Calculated properties

| Compound | Case | Functional | Remark | E$_{ads}$ of the molecule (negative = bound) [eV] |
|---|---|---|---|---|
| amorphous SiO$_2$ film surface with an areal OH density of 4.1/nm² | (3-aminopropyl)triethoxysilane adsorbed, slab cell with a surface area of 1.45 nm² | rev-vdW-DF2//r2SCAN+rVV10 | not checked against measurements; one patch of a glass that a learned potential made; the slab has a lower form | -1.67 |